Computed values

Al₃Cu₂CoZrScLi (Pm, no. 6) was studied in PET-OMat-S (machine-learned potential), where its Hill-averaged shear modulus GH equals 34.90 GPa, its E_VRH equals 93.08 GPa, its maximum phonon frequency at Γ (simulation cell) equals 357.1 cm-1, its ν (Hill average) equals 0.334, its longitudinal sound velocity vl (polycrystalline) equals 5.425 km/s and its speed of sound (shear waves, polycrystal) equals 2.711 km/s.